Computed values

According to HSE06, Y2RhAl4Ge2 (I4/mmm) has a density of states within about 0.2 eV of the Fermi level of 0.203 states/eV per atom.
At the PBEsol level, a Pd5Zn6(010) slab (C2/m) (12.8 Å thick film) shows a density of states within about 0.2 eV of the Fermi level of 0.308 states/eV per atom.
At the PBEsol level, a RuCoNi2(11-20) slab (P-6m2) (3.8 Å thick film) shows a density of states within about 0.2 eV of the Fermi level of 1.732 states/eV per atom, a spin polarisation near the Fermi level of -50.21 % and a largest spin moment on one atom of 1.931 μB.
At the PBEsol level, a SrCuO2(100) slab (Cmcm) (5.4 Å thick film) shows a density of states within about 0.2 eV of the Fermi level of 0.317 states/eV per atom.
According to optB88-vdW, a MoPt2(001) slab (Immm) (16.5 Å thick film) has a density of states within about 0.2 eV of the Fermi level of 0.808 states/eV per atom.
According to HSE06, the (0001) surface of CrRh2 (P63/mmc) (12.7 Å film) has a density of states within about 0.2 eV of the Fermi level of 0.617 states/eV per atom.
According to optB88-vdW, HfTaSe2Te2 (P2/m) has a density of states within about 0.2 eV of the Fermi level of 0.446 states/eV per atom.
According to BEEF-vdW, Pd4Ag (R-3m) has a density of states within about 0.2 eV of the Fermi level of 1.640 states/eV per atom.